DFT results

Crystal	Space group	Theory	Absorption of a small sphere in water (400 to 700 nm) [μm²/μm³]	Absorption of a small sphere in water (700 to 1350 nm) [μm²/μm³]
Ru6CuP4	P-6m2	DFT (r2SCAN)	13	4.6
orthorhombic PtRuNiNb	#47	DFT (r2SCAN)	7.3	2.2
LaMg6Cu2	P4/mmm	DFT (r2SCAN)	13	3.2
tetragonal Zn5Pt4Rh	#123	DFT (r2SCAN)	21	5.1
tetragonal IrMgCaGe2	#119	DFT (r2SCAN)	19	8.8
rhombohedral hafnium tin carbide	#160	DFT (r2SCAN)	13	6.8
Fe2Ni2Ir	C2/m	DFT (r2SCAN)	11	3.2
orthorhombic Pd3Ba2P	#25	DFT (r2SCAN)	20	6.4
tetragonal Zn5HfY4	#123	DFT (r2SCAN)	15	6.0
orthorhombic Au2Pd3Ba3	#63	DFT (r2SCAN)	20	8.3
monoclinic Ga2ZnAu6	#12	DFT (r2SCAN)	16	2.3
Cu2MnAl Heusler alloy	Fm-3m	DFT (r2SCAN)	25	4.6
orthorhombic AgCuCa2	#38	DFT (r2SCAN)	40	6.1
rhombohedral CuNi3	#166	DFT (r2SCAN)	15	3.9
hexagonal Sn2In3PdSr3	#189	DFT (r2SCAN)	17	4.7
tetragonal NiLaGe	#109	DFT (r2SCAN)	21	5.8